Calculated properties

With r2SCAN+rVV10, we obtain for ZrSn$_2$S$_4$ [Pbam] a calculated density of 4.24 g/cm^3, an energy relative to competing phases of 39 meV per atom and a cohesion energy of 4.64 eV/atom. Calculations on ScSbSe$_3$ [R3m] with rev-vdW-DF2 yield a calculated density of 5.27 g/cm^3 and an energy relative to competing phases of 28 meV per atom. Calculations on YAl [Pm-3m] with DFT (PBEsol) yield a calculated density of 4.25 g/cm^3, an energy relative to competing phases of 11 meV per atom and a density of states at the Fermi energy of 0.33 per eV per atom. Experiment gives YAl (Cmcm) a density of 3.921 g/cm³ (X-ray density). Calculations on Mg$_5$In$_2$ [Ibam] with DFT (r2SCAN) yield a calculated density of 3.64 g/cm^3, an energy relative to competing phases of -1 meV per atom, a cohesion energy of 2.03 eV/atom and a density of states at the Fermi energy of 0.35 per eV per atom. With r2SCAN+rVV10, we obtain for Zr$_3$CuO [Cmcm] a calculated density of 7.20 g/cm^3, an energy relative to competing phases of 9 meV per atom, a cohesion energy of 6.29 eV/atom and a density of states at the Fermi energy of 0.73 per eV per atom. Calculations on Ca$_{23}$Ge$_4$TeO$_{32}$ [Amm2] with DFT (r2SCAN) yield a calculated density of 3.66 g/cm^3, an energy relative to competing phases of 122 meV per atom and a cohesion energy of 5.44 eV/atom. With r2SCAN+rVV10, we obtain for BiIn$_2$GaS$_6$ [P2$_1$/m] a calculated density of 4.99 g/cm^3, an energy relative to competing phases of -3 meV per atom and a cohesion energy of 3.65 eV/atom. Calculations on calcite-type gallium borate with DFT (r2SCAN) yield a calculated density of 4.96 g/cm^3, an energy relative to competing phases of -29 meV per atom and a cohesion energy of 5.82 eV/atom. Calculations on Ti$_2$NiAl$_3$ [P4/mmm] with DFT (r2SCAN) yield a calculated density of 4.47 g/cm^3, an energy relative to competing phases of 9 meV per atom, a cohesion energy of 4.67 eV/atom and a density of states at the Fermi energy of 0.47 per eV per atom. Calculations on V4BC2 [Cmcm] with DFT (r2SCAN) yield a calculated density of 5.76 g/cm^3, an energy relative to competing phases of 52 meV per atom, a cohesion energy of 6.38 eV/atom and a density of states at the Fermi energy of 0.45 per eV per atom. With r2SCAN+U, we obtain for VP$_2$O$_7$ [Fdd2] a calculated density of 2.91 g/cm^3 and an energy relative to competing phases of 28 meV per atom. With DFT (r2SCAN), we obtain for BaCuAs [P6$_3$/mmc] a calculated density of 6.08 g/cm^3, an energy relative to competing phases of -38 meV per atom, a cohesion energy of 3.84 eV/atom and a density of states at the Fermi energy of 0.06 per eV per atom. With r2SCAN+rVV10, we obtain for CaNi [R$\bar{3}$m] a calculated density of 3.37 g/cm^3, an energy relative to competing phases of 7 meV per atom, a cohesion energy of 3.65 eV/atom and a density of states at the Fermi energy of 0.67 per eV per atom. With r2SCAN+rVV10, we obtain for CuV$_2$Te$_4$ [Fd$\bar{3}$m] a calculated density of 6.41 g/cm^3, an energy relative to competing phases of 62 meV per atom, a cohesion energy of 3.81 eV/atom and a density of states at the Fermi energy of 0.52 per eV per atom. With DFT (r2SCAN), we obtain for Hf$_4$Zr$_3$N$_8$ [C2/m] a calculated density of 9.83 g/cm^3, an energy relative to competing phases of 32 meV per atom, a cohesion energy of 7.28 eV/atom and a density of states at the Fermi energy of 0.21 per eV per atom. Calculations on Bi$_2$Si$_2$O$_7$ [C2/m] with DFT (r2SCAN) yield a calculated density of 6.36 g/cm^3, an energy relative to competing phases of 52 meV per atom and a cohesion energy of 5.29 eV/atom.